First-principles data

r2SCAN meta-GGA run on a-InZnO (In:Zn = 1:3), O atom (bonded to 4 Zn; 2.81 Å from the defect) at interstitial H (charge -1; as H on metal; nearest metals Zn at 1.6 Å, Zn at 1.7 Å, Zn at 2.8 Å, Zn at 3.1 Å and Zn at 3.2 Å) (remark: not checked against measurements; a learned potential made the glass; usually not the lowest form at this charge; includes a lasting rearrangement of the glass; without the cell's charged background, about 0.2 eV higher per unit of positive charge; with the core hole its sign may differ) finished: initial-state O 1s binding-energy shift (relative to its element's mean in the defect-free film) = 0.23 eV, initial-state O 1s binding-energy shift (relative to the same atom without the defect) = -0.01 eV
r2SCAN meta-GGA run on amorphous Ga-Zn oxide (Ga:Zn = 5:1), O atom (bonded to 2 Ga and 1 Zn; 2.90 Å from the defect) at an O vacancy holding one H (charge +1; as H on metal; the missing O was bonded to 3 Ga; nearest metals Ga at 1.8 Å, Ga at 2.3 Å, Ga at 3.1 Å, Zn at 3.1 Å and Ga at 3.5 Å) (remark: not checked against measurements; a learned potential made the glass; without the cell's charged background, about 0.2 eV higher per unit of positive charge; with the core hole its sign may differ) finished: initial-state O 1s binding-energy shift (relative to its element's mean in the defect-free film) = -0.17 eV, initial-state O 1s binding-energy shift (relative to the same atom without the defect) = -0.14 eV